Simulation summary

ScPdSn intermetallic (space group F-43m), on the lattice of ScNiSn
functional: mBEEF
density of states N(E) averaged over approximately EF ± 0.2 eV: 0.821 states/eV per atom
average band velocity magnitude at EF: 3.787 10⁵ m/s

CdMg2SSe3Zn (space group Cm)
functional: PBEsol+U
calculated band gap Eg: 1.78 eV

TiRhSn (space group P63/mmc), on the lattice of TiRhGe
functional: r2SCAN+D3(BJ)
calculated band gap Eg: 0.00 eV

fluorite-type CoSi2 (space group Fm-3m), +2.25% shear strain between [110] and [001]
functional: PBEsol+DMFT
largest paramagnetic-state d-shell local moment at long times: 0.046 μ_B
largest equal-time local magnetic moment of any d shell: 1.273 μ_B
m*/m_band: 1.107

BaSrAuZn (space group R3m)
functional: DFT (r2SCAN)
basal-plane ρe-ph at 300 K: 46.55 μΩ cm
e-ph resistivity at 300 K (I ∥ c): 48.43 μΩ cm
electron-phonon interaction constant lambda: 0.505
300 K electron mean free path: 4.800 nm

BaMnOS (space group P21/m)
functional: PET-OMat-S (machine-learned potential)
atomic volume: 21.5 Å3/atom

calcium hafnium antimonide CaHfSb (space group P4/nmm)
functional: hybrid DFT (HSE06)
calculated band gap Eg: 0.00 eV

SSe5Zr3 (space group P3m1)
functional: rVV10
atomic volume: 25.5 Å3/atom